Computed values

rock salt GaN with Mg on 12.5% of the cation sites and W on 4.17% of the cation sites, stress-free, one quasi-random Ga40Mg6W2N48 cell / DFT-r2SCAN (remark: the same calculation in r2SCAN+rVV10 missed its lab check) / energy relative to the wurtzite phase 675.1 meV per formula unit